DFT results

r2SCAN+rVV10 predicts that tricarbonyl(trimethylenemethane)ruthenium adsorbed on amorphous HfO₂ with a surface F density of 6.7 nm⁻² (1.19 nm² periodic slab model) (remark: one patch of a glass that a learned potential made; the slab has a lower form) has a shortest distance from the molecule's O to the surface's Hf of 2.44 Å and a net Bader charge of the adsorbed molecule of 0.04 e.